WC gives Co4V4Si3Ge (P-43m) (remark: doubtful: it includes the strain energy of another functional's geometry) a mixing energy relative to VCoSi and VCoGe in the F-43m structure of 0.583 meV/atom.
SCAN predicts that Co2V2SiGe (P-4m2) (remark: doubtful: it includes the strain energy of another functional's geometry) has a mixing energy relative to VCoSi and VCoGe in the F-43m structure of 0.177 meV/atom.